formula  system  theory  remark  segregation energy at the most stable site, relative to a substitutional site in bulk Mo (negative = favorable segregation) [eV]
Ta at the Σ17 (530)[001] symmetric tilt grain boundary in bcc Mo  one solute atom per 0.87 nm²  DFT-PBEsol  the same calculation in r2SCAN missed its lab check  -0.08